DFT results

- Y2VO5 (C2/c): r²SCAN+U C11 194 GPa, C12 73.5 GPa, C13 77.3 GPa, C22 162 GPa, C23 21.6 GPa, C33 186 GPa